DFT results

Within PBE, NiCu in Cmmm (remark: doubtful: it includes the strain energy of another functional's geometry) is found to have an E − E(P4/nmm) of 47.60 meV per atom.
NaCl-type AgI was studied in PBE+D3(BJ), where its E − E(P4/nmm) equals 9.23 meV per atom.
Within rev-vdW-DF2, tetragonal WS₃ in P-42₁m, #113 (remark: doubtful: it includes the strain energy of another functional's geometry) is found to have an E − E(P4/nmm) of -128.0 meV per atom.
cubic ZrAg in Pm-3m, #221 was studied in PET-MAD-S 1.6 (machine-learned potential), where its E − E(P4/nmm) equals 171.4 meV per atom.
trigonal YOF (started as C2/m) was studied in PBEsol, where its E − E(P4/nmm) equals -12.04 meV per atom.
orthorhombic SnO in Pmn2₁, #31 was studied in optB86b-vdW, where its E − E(P4/nmm) equals 90.14 meV per atom.
Within MS2, cubic FeRu in Pm-3m, #221 (remark: doubtful: it includes the strain energy of another functional's geometry) is found to have an E − E(P4/nmm) of 0.14 meV per atom.
hexagonal FeSe in P6₃/mmc, #194 was studied in PET-OMat-S (machine-learned potential) (remark: doubtful: it includes the strain energy of another functional's geometry), where its E − E(P4/nmm) equals 242.2 meV per atom.
Within MACE-MPA-0 (machine-learned potential), tetragonal Pb₂SSe in P4/nmm, #129 (started as Pmn21) (remark: doubtful: it includes the strain energy of another functional's geometry) is found to have an E − E(P4/nmm) of 0.17 meV per atom.
Within rSCAN, cubic WO₃ (remark: doubtful: it includes the strain energy of another functional's geometry) is found to have an E − E(P4/nmm) of 37.05 meV per atom.